Computed values

According to r2SCAN, orthorhombic V5AlC2 (Immm) has a line resistivity at 8 nm linewidth and 300 K (square cross-section, r2SCAN with any spin-orbit coupling correction) of 39.8 uOhm cm, an electron Drude lifetime τD at room temperature from r2SCAN, with spin–orbit correction if any of 12.7 fs, a phonon-limited resistivity at 77 K from the Ziman formula (r2SCAN, including any spin-orbit correction) of 2.76 uOhm cm, a Drude plasma energy at the r2SCAN level, with any correction for the spin-orbit interaction of 3.36 eV, a (1/ρ)(dρ/dT) of the phonon-limited resistivity at room temperature in r2SCAN with any SOC correction of 0.421 % per K and a resistivity anisotropy ρ_max/ρ_min (r2SCAN, with any spin-orbit correction) of 1.94.
At the r2SCAN level, rhombohedral Zr3ON (R-3) shows a line resistivity at 8 nm linewidth and 300 K (square cross-section, r2SCAN with any spin-orbit coupling correction) of 65.6 uOhm cm, an electron Drude lifetime τD at room temperature from r2SCAN, with spin–orbit correction if any of 7.0 fs, a phonon-limited resistivity at 77 K from the Ziman formula (r2SCAN, including any spin-orbit correction) of 8.23 uOhm cm, a Drude plasma energy at the r2SCAN level, with any correction for the spin-orbit interaction of 2.98 eV, a (1/ρ)(dρ/dT) of the phonon-limited resistivity at room temperature in r2SCAN with any SOC correction of 0.407 % per K and a resistivity anisotropy ρ_max/ρ_min (r2SCAN, with any spin-orbit correction) of 1.89.
According to r2SCAN, hexagonal Sc3Ru3BP2 (P-62m) has a line resistivity at 8 nm linewidth and 300 K (square cross-section, r2SCAN with any spin-orbit coupling correction) of 20.2 uOhm cm, an electron Drude lifetime τD at room temperature from r2SCAN, with spin–orbit correction if any of 18.6 fs, a phonon-limited resistivity at 77 K from the Ziman formula (r2SCAN, including any spin-orbit correction) of 4.13 uOhm cm, a Drude plasma energy at the r2SCAN level, with any correction for the spin-orbit interaction of 2.66 eV, a (1/ρ)(dρ/dT) of the phonon-limited resistivity at room temperature in r2SCAN with any SOC correction of 0.400 % per K and a resistivity anisotropy ρ_max/ρ_min (r2SCAN, with any spin-orbit correction) of 14.17.
At the r2SCAN level, Er5GeS5 (C2/m) shows a line resistivity at 8 nm linewidth and 300 K (square cross-section, r2SCAN with any spin-orbit coupling correction) of 46.9 uOhm cm, an electron Drude lifetime τD at room temperature from r2SCAN, with spin–orbit correction if any of 18.5 fs, a ρph(77 K) from Ziman's resistivity formula of 4.07 uOhm cm, a Drude plasma energy at the r2SCAN level, with any correction for the spin-orbit interaction of 3.08 eV, a (1/ρ)(dρ/dT) of the phonon-limited resistivity at room temperature in r2SCAN with any SOC correction of 0.371 % per K and a resistivity anisotropy ρ_max/ρ_min (r2SCAN, with any spin-orbit correction) of 1.38.
At the r2SCAN level, tetragonal Sc3Rh4Cu (P4/mmm) (spin-orbit: if heavy) shows a line resistivity at 8 nm linewidth and 300 K (square cross-section, r2SCAN with any spin-orbit coupling correction) of 20.1 uOhm cm.
According to r2SCAN, hexagonal LaRh6Ge4 (P-6m2) has a line resistivity at 8 nm linewidth and 300 K (square cross-section, r2SCAN with any spin-orbit coupling correction) of 44.3 uOhm cm, an electron Drude lifetime τD at room temperature from r2SCAN, with spin–orbit correction if any of 17.9 fs, a phonon-limited resistivity at 77 K from the Ziman formula (r2SCAN, including any spin-orbit correction) of 4.22 uOhm cm, a Drude plasma energy at the r2SCAN level, with any correction for the spin-orbit interaction of 3.14 eV, a (1/ρ)(dρ/dT) of the phonon-limited resistivity at room temperature in r2SCAN with any SOC correction of 0.363 % per K and a resistivity anisotropy ρ_max/ρ_min (r2SCAN, with any spin-orbit correction) of 1.35.
At the r2SCAN level, B2 MgAg shows a line resistivity at 8 nm linewidth and 300 K (square cross-section, r2SCAN with any spin-orbit coupling correction) of 12.9 uOhm cm, an electron mean free time in the Drude model at room temperature of 17.53 fs, a phonon-limited resistivity at 77 K from the Ziman formula (r2SCAN, including any spin-orbit correction) of 0.72 uOhm cm, a Drude plasma frequency calculated with r2SCAN of 8.62 eV, a (1/ρ)(dρ/dT) of the phonon-limited resistivity at room temperature in r2SCAN with any SOC correction of 0.353 % per K and a resistivity anisotropy ρ_max/ρ_min (r2SCAN, with any spin-orbit correction) of 1.00.
At the r2SCAN level, tetragonal Zr2Si (I4/mcm) shows a line resistivity at 8 nm linewidth and 300 K (square cross-section, r2SCAN with any spin-orbit coupling correction) of 19.7 uOhm cm, an electron Drude lifetime τD at room temperature from r2SCAN, with spin–orbit correction if any of 18.9 fs, a phonon-limited resistivity at 77 K from the Ziman formula (r2SCAN, including any spin-orbit correction) of 2.44 uOhm cm, a Drude plasma energy at the r2SCAN level, with any correction for the spin-orbit interaction of 3.55 eV, a temperature coefficient of the phonon-limited resistivity at room temperature of 0.380 % per K and a resistivity anisotropy ρ_max/ρ_min (r2SCAN, with any spin-orbit correction) of 2.59.
According to r2SCAN, orthorhombic V5P2N (Pbam) has a line resistivity at 8 nm linewidth and 300 K (square cross-section, r2SCAN with any spin-orbit coupling correction) of 108.7 uOhm cm, an electron mean free time in the Drude model at room temperature of 11.8 fs, a phonon-limited resistivity at 77 K from the Ziman formula (r2SCAN, including any spin-orbit correction) of 10.05 uOhm cm, a Drude plasma frequency calculated with r2SCAN of 1.90 eV, a (1/ρ)(dρ/dT) of the phonon-limited resistivity at room temperature in r2SCAN with any SOC correction of 0.417 % per K and a resistivity anisotropy ρ_max/ρ_min (r2SCAN, with any spin-orbit correction) of 2.05.
According to r2SCAN, YZr2N2 (Immm) has a line resistivity at 8 nm linewidth and 300 K (square cross-section, r2SCAN with any spin-orbit coupling correction) of 40.0 uOhm cm, an electron Drude lifetime τD at room temperature from r2SCAN, with spin–orbit correction if any of 7.9 fs, a phonon-limited resistivity at 77 K from the Ziman formula (r2SCAN, including any spin-orbit correction) of 3.38 uOhm cm, a Drude plasma energy at the r2SCAN level, with any correction for the spin-orbit interaction of 4.10 eV, a (1/ρ)(dρ/dT) of the phonon-limited resistivity at room temperature in r2SCAN with any SOC correction of 0.424 % per K and a ratio of the largest to the smallest principal resistivity of 1.56.
According to r2SCAN, trigonal Ti3CN2 (P-3m1) (spin-orbit: if heavy) has a line resistivity at 8 nm linewidth and 300 K (square cross-section, r2SCAN with any spin-orbit coupling correction) of 26.8 uOhm cm.
At the r2SCAN level, hexagonal Sc4AlN3 (P63/mmc) shows a line resistivity at 8 nm linewidth and 300 K (square cross-section, r2SCAN with any spin-orbit coupling correction) of 31.2 uOhm cm, an electron Drude lifetime τD at room temperature from r2SCAN, with spin–orbit correction if any of 13.1 fs, a phonon-limited resistivity at 77 K from the Ziman formula (r2SCAN, including any spin-orbit correction) of 4.00 uOhm cm, a Drude plasma energy at the r2SCAN level, with any correction for the spin-orbit interaction of 3.72 eV, a temperature coefficient of the phonon-limited resistivity at room temperature of 0.387 % per K and a resistivity anisotropy ρ_max/ρ_min (r2SCAN, with any spin-orbit correction) of 16.86.
According to r2SCAN, Zr3BeO (Cmcm) has a line resistivity at 8 nm linewidth and 300 K (square cross-section, r2SCAN with any spin-orbit coupling correction) of 45.6 uOhm cm, an electron Drude lifetime τD at room temperature from r2SCAN, with spin–orbit correction if any of 6.4 fs, a phonon-limited resistivity at 77 K from the Ziman formula (r2SCAN, including any spin-orbit correction) of 8.16 uOhm cm, a Drude plasma energy at the r2SCAN level, with any correction for the spin-orbit interaction of 3.53 eV, a (1/ρ)(dρ/dT) of the phonon-limited resistivity at room temperature in r2SCAN with any SOC correction of 0.386 % per K and a resistivity anisotropy ρ_max/ρ_min (r2SCAN, with any spin-orbit correction) of 4.13.
At the r2SCAN level, orthorhombic CaRhIn4 (Pmma) shows a line resistivity at 8 nm linewidth and 300 K (square cross-section, r2SCAN with any spin-orbit coupling correction) of 31.4 uOhm cm, an electron Drude lifetime τD at room temperature from r2SCAN, with spin–orbit correction if any of 20.0 fs, a phonon-limited resistivity at 77 K from the Ziman formula (r2SCAN, including any spin-orbit correction) of 3.60 uOhm cm, a Drude plasma energy at the r2SCAN level, with any correction for the spin-orbit interaction of 3.67 eV, a (1/ρ)(dρ/dT) of the phonon-limited resistivity at room temperature in r2SCAN with any SOC correction of 0.347 % per K and a ratio of the largest to the smallest principal resistivity of 2.22.
According to r2SCAN, hexagonal Sr5Al5Si (P-6m2) has a line resistivity at 8 nm linewidth and 300 K (square cross-section, r2SCAN with any spin-orbit coupling correction) of 94.7 uOhm cm, an electron mean free time in the Drude model at room temperature of 11.8 fs, a phonon-limited resistivity at 77 K from the Ziman formula (r2SCAN, including any spin-orbit correction) of 10.38 uOhm cm, a Drude plasma frequency calculated with r2SCAN of 2.47 eV, a (1/ρ)(dρ/dT) of the phonon-limited resistivity at room temperature in r2SCAN with any SOC correction of 0.366 % per K and a resistivity anisotropy ρ_max/ρ_min (r2SCAN, with any spin-orbit correction) of 1.24.
At the r2SCAN level, orthorhombic KAg3Al2 (Cmcm) shows a line resistivity at 8 nm linewidth and 300 K (square cross-section, r2SCAN with any spin-orbit coupling correction) of 29.4 uOhm cm, an electron Drude lifetime τD at room temperature from r2SCAN, with spin–orbit correction if any of 20.2 fs, a phonon-limited resistivity at 77 K from the Ziman formula (r2SCAN, including any spin-orbit correction) of 4.74 uOhm cm, a Drude plasma energy at the r2SCAN level, with any correction for the spin-orbit interaction of 2.86 eV, a (1/ρ)(dρ/dT) of the phonon-limited resistivity at room temperature in r2SCAN with any SOC correction of 0.368 % per K and a ratio of the largest to the smallest principal resistivity of 8.48.